LAK on r²SCAN geometries gives an O atom (bonded to 1 In, 1 Ga and 1 Zn; 3.57 Å from the defect) at an O vacancy holding two H (charge 0; as two H on metals; the missing O was bonded to 2 In and 2 Zn; nearest metals In at 2.0 Å, Zn at 2.2 Å, In at 2.3 Å, Zn at 2.5 Å and Zn at 3.5 Å) in InGaZnO₄ (amorphous, low density, 5.53 g/cm³) (remark: such values missed their lab check; a learned potential made the glass) a nuclear quadrupole coupling constant C_Q of ¹⁷O of 3.75 MHz.